Simulation summary

| Compound | Space group | Case | Functional | Remark | Result |
|---|---|---|---|---|---|
| yttrium oxide (Y5O) | R-3m, No. 166 | - | r²SCAN | - | energy of formation -1.0 eV per atom |
| LiNbO3-type zinc metagermanate | - | - | r²SCAN+D3(BJ) | - | computed band gap 2.3 eV |
| ZrTiFe2Ir2In2 | P-4m2, No. 115 | - | LDA | - | computed band gap 0.0 eV |
| palladium cobalt nickel antimonide (Pd2CoNiSb8) | P-1, No. 2 | biaxial ε∥ = -0.75%, (001) plane | HSE | - | volume 21 Å³ per atom |
| RhC6N6H3 | P-31m, No. 162 | lattice parameters set to CoC6N6H3 values | GGA-PBEsol | doubtful | hole mass (harmonic mean over directions) 2.467 m_e |
| SrSnN2O8 | C2/m, No. 12 | - | HSE | - | volume 12 Å³ per atom |
| intermetallic CdSc2Zr | P4/mmm, No. 123 | biaxial ε∥ = +2.25%, (001) plane | GGA-PBEsol | - | volume 22 Å³ per atom |
| intermetallic Co4PdAl5 | P4/mmm, No. 123 | - | PET-OMat-S (machine-learned potential) | - | energy of formation -0.6 eV per atom |
| Hf2MoSe2Te4 | P3m1 | - | LDA | doubtful: it includes the strain energy of another functional's geometry | energy of formation -0.5 eV per atom |
| Nb5C4N | R-3m, No. 166 | - | PET-OMat-S (machine-learned potential) | - | volume 11 Å³ per atom |
| intermetallic HfZr4Hg | P4/mmm, No. 123 | - | GGA-PBEsol | without LO-TO splitting | top optical phonon 185 cm⁻¹ |
| calcium yttrium sulfide (Ca2YS3) | P-3m1, No. 164 | - | LDA | doubtful: it includes the strain energy of another functional's geometry | energy of formation -2.3 eV per atom |
| KGaSiS4 | I-4 | - | SCAN | - | hole mass (harmonic mean over directions) 1.714 m_e |
| zirconium tantalum niobium nitride (Zr2Ta3NbN2) | P4mm, No. 99 | biaxial ε∥ = -1.6%, (001) plane | HSE | - | density of states within about 0.2 eV of the Fermi level 0.440 states/eV per atom |
| chromium molybdenum nitride (Cr4MoN3) | P6_3/mmc, No. 194 | - | LAK | - | net moment 0.0 μB per atom |
| Ti4CN | Cmmm, No. 65 | - | GGA-PBEsol | - | energy of formation -1.1 eV per atom |
| ordered K0.2Na0.8I | Immm, No. 71 | - | r²SCAN | - | volume 36 Å³ per atom |
| intermetallic IrAuCu4 | Pmmm, No. 47 | - | GGA-PBEsol | - | energy of formation 0.1 eV per atom |
| AlB2N2P | P3m1, No. 156 | external pressure of 4 GPa | EV93 | - | computed smallest direct gap 1.045 eV |
| CsKNb2O6 | Amm2 | - | GGA-PBEsol | without LO-TO splitting | top optical phonon 768 cm⁻¹ |
| C10H12P2 | P-1, No. 2 | - | HSE06+D3(BJ) | - | computed smallest direct gap 3.533 eV |
| hafnium ruthenium silicide (HfRu3Si4) | Pm, No. 6 | - | r²SCAN | doubtful: it includes the strain energy of another functional's geometry | energy of formation -0.5 eV per atom |
| cesium rubidium palladium hydride (CsRbPdH4) | I-4m2, No. 119 | - | HSE | - | lattice constant a 6.299 Å; lattice constant c 8.346 Å; density 3.298 g/cm³; mean distance to the nearest neighbour 2.065 Å |
| W2NbAl5 | I4/mmm | on the lattice of Ti2NbAl5 | PBEsol+DMFT | - | computed band gap 0.0 eV |